Computed values

According to r2SCAN, triclinic CuAu3Ga in P-1 (remark: metallic, and in good metals electrons carry most of the heat) has a Pugh's ratio B/G of 7.31, a P-wave velocity VP of 3.30 km/s, a shear wave velocity of 1.12 km/s, an average sound velocity of 1.28 km/s, a Debye temperature (ΘD) of 151 K and a minimum lattice thermal conductivity of 0.49 W/m·K.